DFT-r2SCAN predicts that the (110) surface of Ag2HgSiS4 in I-42m (ending in half a plane of Ag over S) has an outward relaxation of surface Ag atoms relative to the slab center of -0.80 Å.
DFT-r2SCAN predicts that the (001) face of Mo$_2$K$_2$O$_7$ in P$\bar{1}$ (top layer O, then K, from the bulk band edges) has a VBM depth below vacuum of 6.70 eV.